Computed values

With LAK on r2SCAN geometries, we obtain for an O atom (bonded to 1 In and 2 Ga; 1.80 Å from the defect) at interstitial H (charge +1; as a hydroxyl; nearest metals In at 2.3 Å, Ga at 2.4 Å, In at 2.5 Å, Ga at 2.6 Å and Ga at 2.9 Å) in am-InGaZnO4 (remark: such values missed their lab check; a learned potential made the glass) a quadrupole coupling C_Q of ¹⁷O of 4.35 MHz.